First-principles data

1. Ni2CoCuIn2 (P3m1), +3% biaxial strain in the (0001) plane: TM net magnetization 0.22 μB per atom
2. Ni6RhCr (No. 69): MACE-MPA-0 (machine-learned potential) bulk elastic modulus 201 GPa
3. Cu4MgCaO6 (No. 25): PET-OMat-S (machine-learned potential) volume per atom 11.4 Å³/atom
4. ordered Sb2Se0.5S0.5Te2 (No. 6): r²SCAN+D3(BJ) volume per atom 30.7 Å³/atom
5. Cd4BeMgS6 (No. 8): r2SCAN meta-GGA volume per atom 22.7 Å³/atom
6. PdRuTi4 (No. 123): GGA-PBEsol formation energy -0.50 eV atom⁻¹
7. CuCo2 (No. 140): GGA-PBEsol mean density of states in a window of roughly ±0.2 eV centred on EF 1.106 states/eV per atom, DOS spin polarization near EF -70.49 %, maximum site-projected spin moment 1.685 Bohr magnetons
8. Ni2PdPtFe6 (No. 99): r2SCAN meta-GGA net magnetization 1.97 μB per atom
9. Ni2YP2 (No. 70): GGA-PBEsol volume per atom 14.6 Å³/atom
10. CaMgCo4 (F-43m), +1.5% uniaxial strain along [001]: DFT-LDA mean density of states in a window of roughly ±0.2 eV centred on EF 1.478 states/eV per atom, DOS spin polarization near EF -51.52 %, maximum site-projected spin moment 1.268 Bohr magnetons, magnetocrystalline anisotropy per atom (positive favours an easy axis over an easy plane) 0.050 meV atom⁻¹, MCA energy density (+ easy axis, − easy plane) 0.599 MJ/m³, orbital moment m_orb of the most strongly magnetic element 0.101 Bohr magnetons
11. Pd2B (No. 140): r2SCAN meta-GGA crystal density 10.55 g/cm^3, avg. NN distance rNN 2.327 Å, cell length a 5.386 Å, unit-cell edge length c 4.853 Å, mean distance between the palladium site and the 15 closest atoms 2.726 Å [lab value: Pd2B (orthorhombic, Pnnm): density 9.93 g/cm³ (theoretical density)]
12. CaPdPO6 (P312), on the lattice of BaPdPO6: r²SCAN+rVV10 calculated E_gap 0.00 eV